Calculated properties

Sc in place of one Ta atom 4.2 Å below the Si-terminated TaSi2(10-12) surface; rev-vdW-DF2 (remark: this method missed its lab check on pure metals); Sc_Ta defect formation energy with chemical potentials from solid Sc and solid Ta 0.32 eV